Calculated properties

W3Se4 [P63/m]
functional: PET-OMat-S (machine-learned potential)
remark: without LO-TO splitting
top optical phonon: 241 cm⁻¹

Al8As3Sb5 [R3m]
functional: MACE-MPA-0 (machine-learned potential)
remark: without LO-TO splitting
top optical phonon: 332 cm⁻¹

V7Ni [I4/mmm]
functional: DFT (PBEsol)
remark: without LO-TO splitting
top optical phonon: 313 cm⁻¹

C8H10 [Pbca], -4.5% biaxial strain in the (100) plane
functional: DFT-LDA
remark: without LO-TO splitting
top optical phonon: 3338 cm⁻¹

SnGe4C [Cm]
functional: PET-OMAD-S (machine-learned potential)
remark: without LO-TO splitting
top optical phonon: 593 cm⁻¹

CsRb2TcO4 [I-4]
functional: DFT (PBEsol)
remark: without LO-TO splitting
top optical phonon: 785 cm⁻¹

Pd3Au2AgPb2 [Amm2]
functional: PET-OMat-S (machine-learned potential)
remark: without LO-TO splitting
top optical phonon: 143 cm⁻¹

Cr2CoGe [P4/mmm]
functional: rVV10
remark: without LO-TO splitting
top optical phonon: 295 cm⁻¹